First-principles data

Cs$_{2}$MoO$_{2}$S$_{2}$(001) slab [C2/c], film 8.7 angstroms in thickness by DFT-PBEsol -> calculated E$_{g}$ 2.51 eV